DFT results

HSE predicts that Ba3As2O8 [R-3m, rhombohedral] (with the lattice vectors of Ba3V2O8) has a calculated band gap Eg of 6.3 eV.
MN15-L predicts that AuGaS2 [P42/m] (on the lattice of AuAlS2) has a calculated band gap Eg of 3.1 eV.
HSE gives Cd2Al [P-62m, hexagonal] (with the lattice vectors of Ag2Al) a calculated band gap Eg of 0.0 eV.
r²SCAN+SOC gives Ti3P [Pm-3n, cubic] a calculated band gap Eg of 0.0 eV.
In the lab, unstrained TiO2 (anatase, I41/amd) shows a band gap of 3.2 eV. LMBJ gives anatase TiO2 [I41/amd] (-0.8% uniaxial strain along [001]) a calculated band gap Eg of 3.3 eV.
HSE gives Ba6ZrO8 [Fm-3m, cubic] a calculated band gap Eg of 4.0 eV.
HSEsol gives Si4C3Ge [P-43m, cubic] a calculated band gap Eg of 0.0 eV.
As measured, HfO2 (phase not stated) has a band gap of 5.6 eV (approximate, gate dielectric). HSE predicts that o-HfO2 [Pca21, orthorhombic] (uniaxial [010] strain of -3%, laterally clamped) has a calculated band gap Eg of 6.1 eV.
HSE12s gives Zr3GeO8 [I-42m, tetragonal] (+2% (110) biaxial strain, out-of-plane dimension fixed) a calculated band gap Eg of 5.9 eV.
DSH predicts that ZrRuTe [F-43m, cubic] has a calculated band gap Eg of 1.5 eV.
Measurements on PtCu3 (ordered L1_2, Pm-3m) at ambient pressure find a band gap of 0 eV (metallic, no gap). HSE gives L12 PtCu3 (external pressure of 3 GPa) a calculated band gap Eg of 0.0 eV.
HSEsol gives MnSeF [P3m1, trigonal] a calculated band gap Eg of 0.0 eV.
GGA-PBEsol gives Ga2GeSe [I-42d, tetragonal] a calculated band gap Eg of 0.3 eV.
HISS predicts that LaSc2NC2 [P-3m1, trigonal] has a calculated band gap Eg of 0.0 eV.
r²SCAN gives Cs2ThBr5I [I4mm, tetragonal] ([100] axis strained uniaxially by -0.8%) a calculated band gap Eg of 4.0 eV.
B3LYP predicts that B5PAsSb3 [R3m] (-0.75% biaxial strain in the (10-10) plane) has a calculated band gap Eg of 1.7 eV.
mBJ gives K2ZnPbO4 [P2/m] (on the lattice of K2CdPbO4) a calculated band gap Eg of 2.3 eV.
LAK predicts that TiMo3Se2Te6 [P3m1, trigonal] ([1-100] axis strained uniaxially by +2%) has a calculated band gap Eg of 0.0 eV.
GGA-PBEsol predicts that Cd4Hg2STe5 [P3m1, trigonal] (biaxial ε∥ = +2%, (0001) plane) (remark: doubtful: the gap is so narrow that the bands may be crossed or inverted) has a calculated band gap Eg of 0.0 eV.
LDA predicts that AlRhF6 [R-3] has a calculated band gap Eg of 1.7 eV.
r²SCAN gives BaLi2SiTe3Se [Cm, monoclinic] a calculated band gap Eg of 1.3 eV.
rSCAN gives CaYCu4 [F-43m, cubic] a calculated band gap Eg of 0.0 eV.
HSE gives Hf2ZrCN2 [I4mm, tetragonal] a calculated band gap Eg of 0.0 eV.
HSE gives Rb2NaHgF6 [Fm-3m, cubic] a calculated band gap Eg of 0.0 eV.
LDA predicts that CoMo3 [C2/m] has a calculated band gap Eg of 0.0 eV.
GGA-PBEsol predicts that ordered Mg0.5Zn0.25Cd0.25Te [Pm, monoclinic] (biaxial ε∥ = -2.4%, (001) plane) has a calculated band gap Eg of 1.5 eV.
HSE gives ordered Cs0.2K0.8Cl [Immm, orthorhombic] a calculated band gap Eg of 6.2 eV.
HISS gives SrZrO3 [Pnma] (+2% biaxial strain in the (001) plane, other dimensions held) a calculated band gap Eg of 6.0 eV.
HSEsol predicts that Ga7P2As3Sb2 [R3m, rhombohedral] has a calculated band gap Eg of 0.3 eV.
mTASK predicts that Mg2GeSiP4 [I-4] (on the lattice of Mg2SnSiP4) has a calculated band gap Eg of 2.5 eV.
Experiment gives unstrained TiSi (Pnma) a band gap of 0 eV (metallic, no gap). PBEsol+SOC predicts that TiSi [P4/mmm, tetragonal] (with the lattice vectors of TiAl) has a calculated band gap Eg of 0.0 eV.
rVV10 gives TaPtSe3Te [Cm, monoclinic] (biaxial ε∥ = -1.2%, (100) plane) a calculated band gap Eg of 0.0 eV.